We ran DFT-r2SCAN on Cs2AlH4F (P4/mmm) and found that its electron band mass is 0.55 m_e.

When substitutional Cr in bcc Au (3.12% Cr) is calculated with DFT-PBEsol, the mean density of states in a window of roughly ±0.4 eV centred on EF is 0.322 states/eV per atom, the spin polarisation near the Fermi level is 10.55 %, the total magnetic moment per cell is 3.983 μB and the maximum spin magnetic moment on a single atom is 3.648 μB.

When a sheet of SbS2 (C2/m) (2 layers) is calculated with HLE16, the calculated energy gap is 1.9 eV.

When the (110) surface of Heusler alloy TiRu2Ge (4.3 Å film) is calculated with DFT-PBEsol, the workfunction is 4.5 eV.

We ran DFT-PBEsol on Pb at the Ta position in TaW7 (P4/mmm) (1 in 4) and found that its mean density of states in a window of roughly ±0.4 eV centred on EF is 0.426 states/eV per atom.

We ran PET-OMat-S (machine-learned potential) on a neutral Cr antisite on the Ga site in CrPt6Ga (P4/mmm) (32-atom cell, from the pure elements) and found that its defect formation enthalpy ΔHf is 0.7 eV.

When WPO5 (C2/c) is calculated with DFT-r2SCAN, the mean density of states in a window of roughly ±0.4 eV centred on EF is 0.406 states/eV per atom.

When the (100) surface of TiWO3 (C2/m) (5.2 Å film) is calculated with DFT-PBEsol, the workfunction is 4.7 eV.

We ran DFT-PBEsol on CaIrFeGe2 (I-4m2) and found that its mean density of states in a window of roughly ±0.4 eV centred on EF is 0.692 states/eV per atom, its spin polarisation near the Fermi level is -38.26 % and its maximum spin magnetic moment on a single atom is 0.774 μB.

When Zn substituting for Ga in VRh3Ga2 (P4/mmm) (1 in 8) is calculated with DFT-r2SCAN, the cell length a is 2.857 angstrom, the length of lattice vector c is 9.900 angstrom, the average distance from the impurity site to the 12 nearest atoms is 2.687 angstrom and the relative change in volume per atom is -0.170 %.

When Nb at the Pt position in fluorite-type PtSn2 (1 in 8) is calculated with r2SCAN+SOC, the mean density of states in a window of roughly ±0.4 eV centred on EF is 0.412 states/eV per atom.

When a neutral Cs vacancy (next to 4 Cs, 3 Cu, 4 Rb and 3 Sb) in Cs3Rb2CuSb2 (R-3m) (32-atom cell) is calculated with DFT-r2SCAN, the total magnetic moment per cell is 1 μB and the maximum spin magnetic moment on a single atom is 0.050 μB.